DFT results

At the HSE06 level, the Si_Ga–Fe_Ga center in wurtzite GaN (charge +1, spin 5/2, about C1 symmetry, nucleus: Ga with 4 N at 1.94 to 1.96 Å, 3.2 Å from the atom with the most spin) (remark: the sign means little, as η is near 1) shows a ⁶⁹Ga nuclear quadrupole coupling eQV_zz/h of 3.12 MHz and a η_Q of 0.99.